Calculated properties

CuZr2Hf (P4/mmm, No. 123) | PET-OMat-S (machine-learned potential) | min. optical phonon freq. at Γ (imag. as negative) 96.23 cm⁻¹
C2N2O6S2 (C2/c, No. 15), at 4.5 GPa | HSE06+D3(BJ) | effective mass of electrons 2.99 mₑ
Au4Zr (I4/m, No. 87) | HSE06 | DOS near EF (about ±0.2 eV) 0.262 states/eV per atom
HfNbSe2Te2 (P3m1) | LDA (remark: doubtful: it includes the strain energy of another functional's geometry) | E_form -0.8 eV atom⁻¹
GaNa2BO4 (I-4, No. 82) | PBEsol | harmonic mean of the directional hole effective masses 2.686 mₑ | G_VRH 48.88 GPa | E_VRH 126.5 GPa | elastic stiffness constant C11 214.7 GPa | elastic stiffness constant C12 47.86 GPa
Sn3Te (P4/mmm) | HSEsol | computed band gap 0.0 eV
CuFeCo10 (Cm, No. 8) | r2SCAN (remark: doubtful: it includes the strain energy of another functional's geometry) | E_form 0.0 eV atom⁻¹
Ni5Al3 (Cmmm) | PET-OMat-S (machine-learned potential) | E_form -0.6 eV atom⁻¹
zinc-blende CdSe (F-43m, No. 216) | r2SCAN | elastic stiffness constant C44 22.69 GPa | Voigt-Reuss-Hill Poisson ratio ν_VRH 0.366 | isotropic aggregate VP 3.635 km s⁻¹ | polycrystalline transverse sound velocity 1.670 km s⁻¹ | Debye temperature ΘD from the average sound velocity 182.5 K [experiment: CdSe (P63mc): Poisson's ratio = 0.37, longitudinal speed of sound = 3.86 km/s (single crystal, 300 K, piezoelectrically active mode), transverse speed of sound = 1.54 km/s (300 K), Debye temperature = 180 K]
SnCoMg (P4/nmm, No. 129), on the lattice of MgCoGe | HSE06 | computed band gap 0.0 eV
Ag3ScAs2O8 (C2/m, No. 12), +2.4% biaxial strain in the (100) plane | HSE06 | unit-cell parameter a 8.923 Å | lattice constant b 5.923 Å | unit-cell edge length c 7.427 Å | ρ_calc 5.488 g/cc | nearest-neighbor distance averaged over all atoms 1.845 Å | minimum first-shell coordination distance d_min of Sc 2.073 Å
Cu2Ag (C2/m) | PET-OMat-S (machine-learned potential) | Debye temperature ΘD from the average sound velocity 266.8 K